r²SCAN predicts that Dy2OSeF2 (space group P63/m) has an electrons per atom (filled shells, Dy 5d) of 1.3, a band centre from the valence band top (filled shells, Dy 5d) of -3.95 eV, an electrons per atom (filled shells, O 2p) of 4.9, a band centre from the valence band top (filled shells, O 2p) of -2.98 eV, an electrons per atom (filled shells, Se 4p) of 4.7 and a band centre from the valence band top (filled shells, Se 4p) of -1.33 eV.
r²SCAN gives tetragonal PrCoSb2 (space group P4/nmm, #129) a mean Bader charge (Pr) of 1.52 e, a mean Bader charge (Co) of -0.21 e and a mean Bader charge (Sb) of -0.65 e.
r²SCAN predicts that CaYCuZn (space group P4mm) has a unscreened plasma energy of free electrons of 4.04 eV, a least unscreened plasma energy over polarisations of 3.18 eV, a lowest plasmon of 11.85 eV, a plasmonic quality −ε1/ε2 at 633 nm of 0.61, a sunlight absorbed by an opaque piece of 38 % and a daylight through a 10 nm film of 47 %.
r²SCAN predicts that ZrCuSiP (space group P4/nmm) has a resistivity times mean free path along worst axis of 56.7 ×10⁻¹⁶ Ω m².
r²SCAN gives monoclinic sodium strontium orthoborate (space group P21/c, #14) a mean Bader basin volume (Na) of 7.5 Å³, a mean Bader basin volume (Sr) of 16.6 Å³, a mean Bader basin volume (B) of 1.7 Å³ and a mean Bader basin volume (O) of 15.7 Å³.
r2SCAN+U predicts that monoclinic LiNiOF2 (space group P21/c, #14) has a mean electron effective mass of 5.60 electron masses.
r²SCAN gives Ba2Zn4GeSi3 (space group P-4m2) a mean Bader basin volume (Ba) of 24.7 Å³, a mean Bader basin volume (Zn) of 16.4 Å³, a mean Bader basin volume (Ge) of 22.7 Å³ and a mean Bader basin volume (Si) of 23.4 Å³.
r2SCAN+rVV10 gives monoclinic KAl2Br7 (space group P21/c, #14) a gap slope with pressure of -23.5 meV/GPa, a theoretical gap slope with log volume of 0.24 eV, a theoretical least direct gap slope with log volume of 0.24 eV and a hydrostatic bulk modulus of 10.4 GPa.
r²SCAN predicts that monoclinic RhAu2Ga8 (space group C2/m, #12) has a theoretical band gap of 0.00 eV.
r2SCAN+rVV10 gives monoclinic Na3Y2NpSe6 (space group C2/m, #12) an electron mass (along b) of 0.46 m_e, an electron mass (at 2° from a) of 0.47 m_e and an electron mass (at 2° from the normal to the ab plane) of 0.70 m_e.
r²SCAN gives tetragonal Ti6MnCu (space group I4/mmm, #139) (remark: With all its spins parallel, the crystal lies 8.9 meV per spin above this order in r2SCAN, which is far less than in the model. So its spins don't follow the model, and none of these values can be relied on) a Neel temperature of 156 K, a mean field temperature of 242 K, a Curie Weiss temperature of -242 K, a magnon bandwidth of 256 meV, a fastest magnon speed of 91 km/s and a slowest magnon speed of 54 km/s.
r2SCAN+rVV10 predicts that monoclinic ordered KBa0.5Ca0.5Cl3 (space group P21/c, #14) has a field gradient Vzz (K) of -1.22 ×10²¹ V/m², a field gradient's asymmetry (K) of 0.84, a quadrupole coupling size (K) of 1.78 MHz, a highest NQR line (K) of 0.987 MHz, a field gradient Vzz (Ba) of -1.77 ×10²¹ V/m² and a field gradient's asymmetry (Ba) of 0.65.